DFT results

[r²SCAN ΔSCF on r²SCAN+rVV10 geometries] OH-terminated m-ZrO₂(1̄11) (4.5 bridging OH nm⁻²), surface Zr atom (bonded to 6 O, and to O of the adsorbate; 1.6 Å below the adsorbate-free surface's top heavy atom) beside the adsorbed product of the step OH* + MeSO3H → O3SMe* + H2O, coverage 0.75 per nm² (remark: its lab check passed, but had no case like this; the product may have lower forms; less sure for a transition metal in a compound): zirconium 3d5/2 core-electron binding energy shift (ΔCEBE) from the same level in the substrate = -0.26 eV, Zr 3d5/2 XPS shift due to initial-state effects, measured from the substrate's own peak = -0.39 eV, final-state term of ΔEB(Zr 3d5/2) relative to the substrate peak = 0.13 eV